| Formula | System | Functional | Remark | Result |
|---|---|---|---|---|
| Ni(111) deposited on HfGeO4(001) | - | r2SCAN+rVV10 | this method failed a lab check: a work of adhesion's change between two substrates | work of separation (WoS) 1.27 J m⁻²; work of adhesion W_ad (at most 2γ_metal) 1.27 J m⁻²; θ_c 119 ° |
| Sb-for-As substitution at the Pd/GaAs interface, Pd(001) on GaAs(001) | 0.78×10¹⁴ per cm² | r2SCAN meta-GGA | an idealized interface; this method failed its lab check on Si and Ge | E_seg (relative to bulk GaAs) -0.18 eV; change in electron barrier height upon doping 0.01 eV |
| Y2In deposited on In2AsP(001) | - | r2SCAN meta-GGA | - | γ_int -1.82 J m⁻² |
| Zn3Sn/a-Al2O3 | - | r2SCAN meta-GGA | a learned potential made the glass; this method failed a lab check: effective work function on HfO₂ | Φ_m,eff 4.073 eV |
| Si–a-Hf0.6P0.4O2.2 interface | - | dielectric-dependent PBE0 | a learned potential made the glass; this method failed its lab check | calculated insulator bandgap E_g 7.571 eV |
| AgMg(110) deposited on tetragonal zirconia-structured HfO2(101) | - | r2SCAN+rVV10 | this method failed a lab check: a work of adhesion's change between two substrates | work of separation (WoS) 0.96 J m⁻²; work of adhesion W_ad (at most 2γ_metal) 0.96 J m⁻²; θ_c 97 ° |
| Pmc21 InGaN2(010) [wurtzite (10-10)] on Pnma LaRhO3(110) | - | r2SCAN+rVV10 | - | work of interfacial separation 1.97 J m⁻²; shortest distance across the interface 1.85 angstrom; dipole-induced potential shift at the interface 1.14 eV |
| 4H-SiC–a-Ho0.7Ge0.3O1.65 interface | - | r2SCAN meta-GGA | a learned potential made the glass | insulator density 7.269 g/cm3; insulator ε_∞ 3.515 |
| crystalline PtRe/a-HfO2, with 7 interfacial O atoms per nm² | - | r2SCAN with HSE06 band edges | a learned potential made the glass; doubtful | hole injection barrier 2.002 eV |
| BiScO3/SrHf0.5Sn0.5O3 on Ba0.5Pb0.5SnO3(001) | - | a dielectric-dependent hybrid + SOC | this method failed a lab check: barrier for electrons | conduction band step from the first layer to the second layer 1.906 eV |
| Pt2Si(100) (I4/mmm) on top of CuFeO2(01-12) (R-3m) | - | r2SCAN+rVV10 with HSE06 band edges | this method failed a lab check: a barrier's change between two metals on one substrate | electron injection barrier 0.95 eV; hole injection barrier 0.76 eV |
| P in place of Si at the interface of SiO2 on Si(110), abrupt model | 0.8×10¹⁴ per cm² | r2SCAN meta-GGA | a nearly equal site gives another shift; includes band bending; an idealized interface; this method failed its lab check | electron potential energy step due to the dopant, SiO2 side minus Si side -0.45 eV |